Calculated properties

According to MACE-MPA-0 (machine-learned potential), Co6NiMn5 (space group Cmmm) has an energy of formation of 0.00 eV per atom.

At the rMS-RPBEl level, CdZnAg2Pd4 (space group P4/mmm) shows a density of states within about 0.2 eV of the Fermi level of 0.270 states/eV per atom.

At the rVV10 level, C8H24Cl2AgN4O8 (space group P-1) shows a density of states within about 0.4 eV of the Fermi level of 0.060 states/eV per atom.

According to HSE06, PtAl5 (space group P-3m1) (remark: doubtful: it includes the strain energy of another functional's geometry) has an energy of formation of -0.32 eV per atom.

At the WC level, Co12NbTaTi2 (space group P4/mmm) (+1.6% uniaxial strain along [100]) shows a density of states within about 0.4 eV of the Fermi level of 1.266 states/eV per atom.

According to r2SCAN+rVV10, MnSn2Se3S3 (space group Cm) has a theoretical band gap of 0.25 eV.

At the r2SCAN+rVV10 level, Ni5Ru4 (space group I4/mmm) shows a volume of 11.8 Å³ per atom.

At the r2SCAN+SOC level, PtNiMo2 (space group Pmm2) (at 2 GPa) shows a volume of 14.0 Å³ per atom.

According to WC, SnCr4S8 (space group F-43m) (spins parallel) has a largest spin moment on one atom of 2.637 μB.

According to HSE06, TiNbSe4 (space group Cmmm) (remark: doubtful: it includes the strain energy of another functional's geometry) has an energy of formation of -0.91 eV per atom.

At the PBEsol level, InCu2AgAu2 (space group P-6m2) shows a density of states within about 0.2 eV of the Fermi level of 0.296 states/eV per atom.

According to HSE06, Zr2SiC (space group P6_3/mmc) has an energy of formation of -0.89 eV per atom.